rutile MgF2 in P4_2/mnm, No. 136 / GGA-PBEsol / lowest optical phonon at the zone centre (negative if imaginary) 84.71 cm⁻¹ / mean electronic relative permittivity 2.040 / long-wavelength refractive index (mean over directions) 1.428 / birefringence (extraordinary less ordinary index) 0.013 [observed: electronic permittivity = 1.9 (rutile), refractive index = 1.378 (293 K), size of the birefringence = 0.012 (single crystal, at 589.3 nm)]
ZrSi2 in P6_222, No. 180 / PET-OMat-S (machine-learned potential) / shear modulus (Hill average) 76.91 GPa / Young's modulus (Hill average) 190.2 GPa / elastic constant C11 222.5 GPa / elastic constant C12 53.42 GPa / elastic constant C13 65.34 GPa / elastic constant C33 277.4 GPa [observed: ZrSi2 (Cmcm): Young's modulus = 262.82 GPa (293 K)]